Calculated properties

tetragonal AlVMn2 [P4/mmm, #123] by r2SCAN => mean Bader basin volume V_Bader of Mn 15.6 Å^3, mean Bader basin volume V_Bader of V 12.2 Å^3, mean Bader basin volume V_Bader of Al 12.3 Å^3
tetragonal NiSrPN [P4/nmm, #129] by r2SCAN => mean Bader basin volume V_Bader of Sr 16.6 Å^3, mean Bader basin volume V_Bader of Ni 12.3 Å^3, mean Bader basin volume V_Bader of P 13.4 Å^3, mean Bader basin volume V_Bader of N 17.1 Å^3
PtSbTe4 [P2/m] by r²SCAN+rVV10 => mean Bader basin volume V_Bader of Pt 21.3 Å^3, mean Bader basin volume V_Bader of Sb 24.4 Å^3, mean Bader basin volume V_Bader of Te 31.1 Å^3
monoclinic C3H9Br3P2 [P21/c, #14] by r²SCAN+rVV10 => mean Bader basin volume V_Bader of C 12.6 Å^3, mean Bader basin volume V_Bader of H 6.3 Å^3, mean Bader basin volume V_Bader of P 13.5 Å^3, mean Bader basin volume V_Bader of Br 36.3 Å^3